Computed values

Calculations on Ti4Pt4Pb3Si (Amm2, No. 38) with r2SCAN yield a crystal density of 11.36 g/cm3, a mean nearest-neighbour (NN) spacing of 2.599 Å, an a-axis lattice constant of 4.343 Å, a b of 8.802 Å, a c lattice constant of 12.40 Å and a Pb-site bond length averaged over the 4 nearest neighbours of 2.738 Å.
Calculations on ordered Hf1.5Zr0.5BiP (P3m1, No. 156) with r2SCAN (remark: without LO-TO splitting) yield a highest phonon wavenumber at q = 0 (without LO–TO splitting) of 373 cm-1.
Calculations on HfSc3Ta4Ga4 (I4mm) (-3% uniaxial strain along [100]) with HSE06 (remark: doubtful) yield an E_strained − E_unstrained of 16.21 meV per atom.
Calculations on Ba3MgO (Pm-3m, No. 221) with LDA yield a formation enthalpy of -1.24 eV per atom.
With WC, we obtain for pyrite-type GeN2 (Pa-3, No. 205) a cell volume per atom of 8.6 Å³ per atom.
With r2SCAN, we obtain for SnPbGe2 (Pmc21, No. 26) a cell volume per atom of 30.3 Å³ per atom.
With LDA, we obtain for YScZn2Ga2 (P-3m1, No. 164) a density of electronic states g(E) within roughly 0.2 eV on either side of the Fermi level of 0.535 states/eV per atom.
Calculations on Ga3NAs2 (P3m1, No. 156) with PET-OMat-S (machine-learned potential) yield a minimum optical phonon frequency ω_min at the Γ point (imaginary modes negative) of 50.35 cm-1.
Calculations on ordered Hf0.5Zr0.5B2 (Pmma, No. 51) (2:2 superlattice) with r2SCAN yield a cell volume per atom of 10.1 Å³ per atom.
With PBEsol, we obtain for In3BO3 (P63/m, No. 176) a calculated E_gap of 0.00 eV.
With TPSS, we obtain for Pt3In4 (Cmmm, No. 65) (remark: doubtful: it includes the strain energy of another functional's geometry) a formation enthalpy of -0.40 eV per atom.
Calculations on PbMgSSe (C2/m, No. 12) with PBEsol yield an electron effective mass m* of 0.28 m₀.
Calculations on ordered AlP0.5As0.25Sb0.25 (Amm2, No. 38) with r2SCAN yield an a-axis lattice constant of 4.027 Å, a b of 8.061 Å, a c lattice constant of 11.41 Å, a crystal density of 3.287 g/cm3, a mean nearest-neighbour (NN) spacing of 2.430 Å and a minimum first-shell coordination distance d_min of P of 2.378 Å.
With AM05, we obtain for diyttrium carbide (P63/mmc, No. 194) (remark: doubtful: it includes the strain energy of another functional's geometry) a formation enthalpy of -0.28 eV per atom.
With B1WC, we obtain for rhombohedral molybdenum disulfide (biaxially strained by -2.4% in the (0001) plane, cell otherwise fixed) a calculated E_gap of 1.66 eV.
Calculations on BaZn2Si (R-3m, No. 166) with r2SCAN+rVV10 yield a density of electronic states g(E) within roughly 0.2 eV on either side of the Fermi level of 0.563 states/eV per atom and a mean magnitude of the group velocity on the Fermi surface of 5.260 10⁵ m/s.
With AM05, we obtain for VRuPt2 (P4/mmm, No. 123) a density of electronic states g(E) within roughly 0.4 eV on either side of the Fermi level of 1.023 states/eV per atom, a spin polarisation near the Fermi level of 18.29 % and a largest local spin magnetic moment μ_spin of 0.382 μ_B.
Calculations on BaSrLuBiO6 (F-43m) with SevenNet-l3i5+D3(BJ) (machine-learned potential) yield a cell volume per atom of 15.4 Å³ per atom.
With PBEsol, we obtain for Ce2BiO2 (I4/mmm) a net spin moment of 0.21 Bohr magnetons per atom.
Calculations on NbIrTiAl (F-43m, No. 216) with PBEsol (remark: not the ground state) yield a net spin moment of 0.52 Bohr magnetons per atom.
With LDA, we obtain for Ti2AlN (C2/m, No. 12) a density of electronic states g(E) within roughly 0.4 eV on either side of the Fermi level of 0.505 states/eV per atom.
Calculations on NbPd3Zn2 (P4/mmm, No. 123) with optB86b-vdW yield a density of electronic states g(E) within roughly 0.2 eV on either side of the Fermi level of 0.399 states/eV per atom.
Calculations on Al3B2As4Sb (R3m, No. 160) with r2SCAN yield a formation enthalpy of -0.06 eV per atom.
With mBEEF, we obtain for Al3PAsSb (C2221, No. 20) a cell volume per atom of 23.9 Å³ per atom.